{"formula": "ordered Li2PdGa0.5Al0.5", "sg": "P-6m2, no. 187", "xc": "PET-OMat-S (machine-learned potential)", "remark": "without LO-TO splitting", "top zone-centre optical mode [1/cm]": 388}
{"formula": "CaMnF6", "sg": "P312", "xc": "r2SCAN meta-GGA", "crystallographic density Dx [g/cc]": 3.208, "avg. NN distance rNN [Å]": 1.869, "a-axis lattice constant [Å]": 5.069, "c lattice constant [Å]": 4.863, "minimum distance from Mn to any other atom [Å]": 1.812, "expt.": "CaMnF6 (LiSbF6 type, R-3): density = 3.07 g/cm³ (powder, X-ray density)"}
{"formula": "Mn4VFeGe2N2", "sg": "I422, no. 97", "xc": "DFT (PBEsol)", "remark": "doubtful", "density of states N(E) averaged over approximately EF ± 0.2 eV [states/eV per atom]": 0.889, "degree of spin polarisation around EF [%]": -26.98, "maximum site-projected spin moment [μ_B]": 1.188}
{"formula": "Pt2Pd8MgInGe2", "sg": "I4/mmm, no. 139", "case": "+3.6% biaxial strain parallel to (001)", "xc": "DFT (PBEsol)", "density of states N(E) averaged over approximately EF ± 0.4 eV [states/eV per atom]": 0.581, "total energy per atom referenced to zero strain [meV/atom]": 18.09, "mean in-plane stress σ∥ (positive = tensile) [GPa]": 5.215}
{"formula": "YNi4Si6", "sg": "I-42m, no. 121", "xc": "MS0", "density of states N(E) averaged over approximately EF ± 0.4 eV [states/eV per atom]": 0.367}
{"formula": "AgCu2Cl4", "sg": "P-42m, no. 111", "xc": "AM05", "volume per atom [Å3/atom]": 23.4}
{"formula": "CaN6", "sg": "Fddd, no. 70", "case": "-2.4% biaxial strain parallel to (100)", "xc": "HSE06 hybrid DFT", "CBM effective mass [m_e]": 0.78}
{"formula": "Na2TeCl4Br2", "sg": "I4/mmm, no. 139", "xc": "DFT (PBEsol)", "CBM effective mass [m_e]": 0.43}
{"formula": "KTlCdSiS4", "sg": "I222, no. 23", "xc": "DFT (PBEsol)", "direction-averaged hole mass mh (harmonic mean) [m_e]": 1.347}
{"formula": "HfV3SiC2", "sg": "Cmcm, no. 63", "xc": "HSE06 hybrid DFT", "heat of formation [eV atom⁻¹]": -0.66}
{"formula": "CaSe", "sg": "P63/mmc, no. 194", "xc": "r2SCAN meta-GGA", "bulk elastic modulus [GPa]": 52, "expt.": "CaSe (Fm-3m): bulk modulus = 51 GPa"}
{"formula": "Hf9Pd11", "sg": "I4/m", "xc": "r2SCAN meta-GGA", "density of states N(E) averaged over approximately EF ± 0.4 eV [states/eV per atom]": 0.640}